DFT results

When YAl3Ge3 (space group R-3) is calculated with r2SCAN, the distance between the nearest aluminum and germanium atoms is 2.51 Å and the distance between the nearest yttrium and germanium atoms is 2.95 Å. When orthorhombic FeRu5 (space group Amm2) is calculated with r2SCAN, the relative change in magnetic moment per unit volumetric strain, (dM/M)/(dV/V) is 1.59 and the bulk modulus is 292 GPa. When tetragonal Mg2ZrIn4Sn (space group I4/mmm) is calculated with r2SCAN, the absorption cross section per particle volume (C_abs/V) for a small sphere immersed in water, 400 to 700 nm is 9.7 μm²/μm³ and the absorption cross section per particle volume (C_abs/V) for a small sphere immersed in water, 700 to 1350 nm is 2.9 μm²/μm³. We ran r2SCAN on orthorhombic Ni3B (space group Cmcm) and found that its ΔEf is -0.21 eV/atom. When Ni3B (orthorhombic, Pnma) is measured, the formation enthalpy is -88.9 kJ/mol (298 K). We ran r2SCAN + spin-orbit coupling on NaY2BiO6 (space group R3) and found that its r2SCAN-calculated gap including spin-orbit effects is 2.43 eV. When tetragonal Ba2CaIn3Sn4 (space group P-4m2) is calculated with r2SCAN, the Im ε_inter at ħω = 3 eV is 15 and the Im ε_inter at ħω = 5 eV is 4.7. When trigonal Mg3NbCo8 (space group P3m1) is calculated with r2SCAN, the plasma frequency is 3.15 eV, the rms band velocity at the Fermi level is 2.34 ×10⁵ m/s, the ρ0 × λ is 13.0 ×10⁻¹⁶ Ω m², the minimum unscreened plasma frequency is 3.07 eV, the plasma frequency along the direction where it is highest is 3.31 eV and the ρλ product along the best axis is 12.7 ×10⁻¹⁶ Ω m². We ran r2SCAN on Sr2GaSnS5 (space group Cmc21) and found that its EFG Vzz (Ga) is -4.14 ×10²¹ V/m², its η of the EFG at Ga is 0.52, its size of the Ga NMR quadrupolar coupling CQ is 17.1 MHz, its Ga NQR frequency ν_NQR (highest line) is 8.95 MHz, its EFG Vzz (Sn) is -5.16 ×10²¹ V/m² and its η of the EFG at Sn is 0.39. We ran r2SCAN+U on monoclinic ZnFe(PO4)2 (space group P2_1/m) and found that its plasma frequency is 1.04 eV, its rms band velocity at the Fermi level is 1.43 ×10⁵ m/s, its ρ0 × λ is 69.8 ×10⁻¹⁶ Ω m², its minimum unscreened plasma frequency is 0.33 eV, its plasma frequency along the direction where it is highest is 1.30 eV and its ρλ product along the best axis is 47.7 ×10⁻¹⁶ Ω m². When Mn7(PO4)6 (space group P-1) is calculated with HSE06, the largest unsigned sphere-projected magnetic moment among manganese sites is 4.33 μB. When rhombohedral GaAsO3 (space group R3m) is calculated with r2SCAN (remark: elastically unstable), the density is 5.14 g/cm³. When tetragonal La2FePdN (space group P4/mmm) is calculated with r2SCAN, the magnetization M is 0.00 μ_B/atom.